Simulation summary

We ran DFT-r2SCAN on hexagonal LiO2 (space group P63/mmc) (remark: the magnetic order is undecided) and found that its magnetization M is 0.0 Bohr magnetons per atom.